Simulation summary

| Formula | System | Method | Remark | pre-recoil N–Si bond distance between the kicked species and the surface [Å] | Mean N-H bond length within the group before the kick [Å] | sum of Bader charges over the group's atoms prior to recoil [e] | Initial Bader charge of the N recoil atom [e] | Mean Bader charge on the bonded Si neighbors before the kick [e] |
|---|---|---|---|---|---|---|---|---|
| amorphous Si3N4 bearing NH2 and NH, reconstructed and then loaded with 3.4 HCl per square nanometre | recoil ejection of NH3 from the surface, NH3 with 1 N-Si bond to the surface given a translational kick straight out along the normal, its N starting 2.00 Å under the highest atom, in a 1.16 nm² cell at 0 K | r²SCAN | a learned potential made the glass | 1.81 | 1.05 | -0.06 | -1.62 | 3.05 |